Simulation summary

crystal; case; functional; remark; log10 of the equilibrium fractional coverage by the intact molecule at 250 °C, ignoring reactions
alpha-cristobalite SiO2(101) with 4.9 surface hydroxyls per nm² present as single silanols; RuO4 adsorbed, 10 Pa gas pressure, 1.63 nm² cell; transition-state theory on HSE06-D3(BJ)//r2SCAN+rVV10; not checked against measurements; -7.4